First-principles data

tetragonal iron(II) fluoride (001)/trigonal erbium oxyselenide (0001) heterojunction | r²SCAN+rVV10 with HSE06 band edges (remark: 4f levels left out) | band offset VBM(FeF2) − VBM(Er2O2Se) -0.478 eV | band offset CBM(FeF2) − CBM(Er2O2Se) 0.258 eV
cubic beryllium selenide (110)/orthorhombic lanthanum yttrium oxide (001) heterojunction | r²SCAN+rVV10 with HSE06 band edges | band offset VBM(BeSe) − VBM(LaYO3) 3.40 eV | band offset CBM(BeSe) − CBM(LaYO3) 0.376 eV
trigonal lanthanum oxide (0001)/trirutile magnesium antimonate (001) heterojunction | r²SCAN+rVV10 with HSE06 band edges | band offset VBM(La2O3) − VBM(MgSb2O6) 0.460 eV | band offset CBM(La2O3) − CBM(MgSb2O6) 2.46 eV
I-42d MgGeP2(001) on Pm-3m BaSnO3(100) | r²SCAN+rVV10 with HSE06 band edges | band offset VBM(MgGeP2) − VBM(BaSnO3) 2.12 eV | band offset CBM(MgGeP2) − CBM(BaSnO3) 1.62 eV
P213 RuSi(110) on F-43m GaAs(110) | r²SCAN+rVV10 with HSE06 band edges | band offset VBM(RuSi) − VBM(GaAs) 0.590 eV | band offset CBM(RuSi) − CBM(GaAs) -0.0193 eV
rock-salt magnesium oxide (100)/orthorhombic potassium cuprate(III) (010) heterojunction | r²SCAN+rVV10 with HSE06 band edges | band offset VBM(MgO) − VBM(KCuO2) -1.12 eV | band offset CBM(MgO) − CBM(KCuO2) 2.63 eV
rhombohedral Bi2Te2S(0001)/orthorhombic sodium tetrafluoroaluminate (010) heterojunction | r²SCAN+rVV10 with HSE06 band edges | band offset VBM(Bi2Te2S) − VBM(NaAlF4) 4.50 eV | band offset CBM(Bi2Te2S) − CBM(NaAlF4) -4.56 eV
α-GaGeTe(0001)/trigonal CaZn2P2(0001) heterojunction | r²SCAN+rVV10 with HSE06 band edges | band offset VBM(GaGeTe) − VBM(CaZn2P2) -0.551 eV | band offset CBM(GaGeTe) − CBM(CaZn2P2) -1.24 eV
R-3m KNdS2(10-11) on Fd-3m Si(110), fit 3 | r²SCAN+rVV10 with HSE06 band edges (remark: 4f levels left out) | band offset VBM(KNdS2) − VBM(Si) -1.76 eV | band offset CBM(KNdS2) − CBM(Si) 0.200 eV
trigonal hafnium disulfide (0001)/cubic hafnium oxide (111) heterojunction | r²SCAN+rVV10 with HSE06 band edges | band offset VBM(HfS2) − VBM(HfO2) 0.542 eV | band offset CBM(HfS2) − CBM(HfO2) -3.04 eV
trigonal BaMg2As2(0001)/hexagonal molybdenum diselenide (0001) heterojunction | r²SCAN+rVV10 with HSE06 band edges | band offset VBM(BaMg2As2) − VBM(MoSe2) 0.963 eV | band offset CBM(BaMg2As2) − CBM(MoSe2) 1.14 eV
cubic strontium telluride (100)/cubic boron phosphide (100) heterojunction, lattice match 2 | r²SCAN+rVV10 with HSE06 band edges | band offset VBM(SrTe) − VBM(BP) -0.724 eV | band offset CBM(SrTe) − CBM(BP) -0.477 eV
trigonal lanthanum oxide (0001)/cubic lithium telluride (111) heterojunction | r²SCAN+rVV10 with HSE06 band edges | band offset VBM(La2O3) − VBM(Li2Te) -1.82 eV | band offset CBM(La2O3) − CBM(Li2Te) 0.537 eV
cubic cadmium telluride (110)/cubic beryllium selenide (110) heterojunction | r²SCAN+rVV10 with HSE06 band edges | band offset VBM(CdTe) − VBM(BeSe) 0.666 eV | band offset CBM(CdTe) − CBM(BeSe) -1.38 eV
cubic boron phosphide (110)/tetragonal digallium pentatelluride (101) heterojunction | r²SCAN+rVV10 with HSE06 band edges | band offset VBM(BP) − VBM(Ga2Te5) -0.0831 eV | band offset CBM(BP) − CBM(Ga2Te5) 0.372 eV
hexagonal zinc oxide (10-10)/tetragonal Ca2ZnN2(001) heterojunction, lattice match 2 | r²SCAN+rVV10 with HSE06 band edges | band offset VBM(ZnO) − VBM(Ca2ZnN2) -2.41 eV | band offset CBM(ZnO) − CBM(Ca2ZnN2) -1.49 eV